First-principles data

With r2SCANh, we obtain for K2NiF4-type Rb2ZnF4 (space group I4/mmm) a formation energy of -2.89 eV per atom.

Calculations on orthorhombic Cd3GdLu2 (space group Cmcm, No. 63) with DFT (r2SCAN) yield a formation energy of -0.28 eV per atom.

With DFT (r2SCAN), we obtain for cubic NbO (space group Pm-3m, No. 221) a formation energy of -2.22 eV per atom. As measured, NbO (Pm-3m) has a formation enthalpy of -2.103 eV/atom (298 K).

Calculations on cubic Laves phase PrPt2 with DFT (r2SCAN) yield a formation energy of -1.12 eV per atom.

Calculations on monoclinic H26Mg7Sr6 (space group C2/m, No. 12) with DFT (r2SCAN) yield a formation energy of -0.47 eV per atom.

Calculations on monoclinic AlLiO8W2 (space group C2/c, No. 15) with DFT (r2SCAN) yield a formation energy of -2.57 eV per atom.

With DFT (r2SCAN), we obtain for tetragonal CuGaGe2La (space group I4mm, No. 107) a formation energy of -0.53 eV per atom.

Calculations on MgPdAs (space group Pnma) with DFT (PBE) yield a formation energy of -0.54 eV per atom.

With DFT (PBEsol), we obtain for tetragonal Os2Si2Th (space group I4/mmm, No. 139) a formation energy of -0.78 eV per atom.

With DFT (r2SCAN), we obtain for HfSn(PO4)2 (space group C2/c) a formation energy of -2.63 eV per atom.

Calculations on rhombohedral B12Mg2Nb3Y2 (space group R3m, No. 160) with DFT (r2SCAN) yield a formation energy of -0.60 eV per atom.

With DFT (r2SCAN), we obtain for trigonal BaGaHSn (space group P3m1, No. 156) a formation energy of -0.62 eV per atom.